First-principles data

Compound; System; Functional; Remark; Eth (thermochemical, 0 K) [eV]
gas-phase dissociative ionization e⁻ + nPrCOOH → CH2C(O)OH⁺ (rearranged) + C2H5 + 2 e⁻; parent molecule: butyric acid; B2GP-PLYP-D3(BJ)//ωB97X-D3(BJ); this method's mean absolute error is over its lab check's limit; 11.69